Computed values

When tetragonal ScZr2Ni2 in P4/mbm, No. 127 is calculated with MACE-MPA-0 (machine-learned potential), the energy of formation is -0.3 eV/atom. We ran rVV10 on monoclinic Sn3ZnO4 in Pm, No. 6 and found that its lattice constant a is 4.795 Å, its lattice constant b is 3.413 Å, its lattice constant c is 9.665 Å, its density is 5.219 g/cm³, its mean distance to the nearest neighbour is 2.065 Å and its β of the conventional cell is 102.4 °. When the rhombohedral Pt2Cu (10-11) surface in R-3m, No. 166 (11.6 Å film) is calculated with HSE06, the density of states within about 0.2 eV of the Fermi level is 0.665 states/eV per atom. When a neutral Ga interstitial in Hf2In4Ga in P4/mbm (28-atom cell) is calculated with PBEsol, the reflectance at 589 nm is 58.31 %, the extinction coefficient at 589 nm is 3.663, the refractive index at 193 nm is 0.830 and the extinction coefficient at 193 nm is 2.575. When a Mn substitutional on vanadium (8-fold site) in hexagonal V5CAs3 in P63/mcm, No. 193 (1 in 20) is calculated with r2SCAN+rVV10 (remark: doubtful: it includes the strain energy of another functional's geometry), the substitution energy is 0.4 eV. We ran PBEsol on monoclinic YHo2Cs3Se6 in C2/m, No. 12 (remark: not the ground state) and found that its energy of formation is -1.7 eV/atom. When the tetragonal MoRuAl (110) surface in I4mm, No. 107 (6.2 Å film) is calculated with PET-OMat-S (machine-learned potential), the surface energy is 2.4 J/m2. When the tetragonal Fe4Al3Si (110) surface in P4/mmm, No. 123 (9.9 Å film) is calculated with LDA, the net moment is 0.4 μB/atom. We ran r2SCAN on tetragonal NbWCr2 in P4/mmm, No. 123 and found that its lattice constant a is 4.310 Å and its lattice constant c is 3.043 Å. When a Co substitutional on Mn in Heusler MnFe2Si (1 in 8) is calculated with AM05, the density of states within about 0.4 eV of the Fermi level is 0.936 states/eV per atom, the spin polarisation near the Fermi level is 61.61 %, the net spin moment of the cell is 23.01 μB and the largest spin moment on one atom is 2.385 μB. When Y4Fe4InGa in C2/m is calculated with HSE06, the volume is 20 Å³/atom. We ran LAK on monoclinic PtPdNi2Si3Ge in Pm, No. 6 (remark: doubtful: it includes the strain energy of another functional's geometry) and found that its energy of formation is -0.3 eV/atom.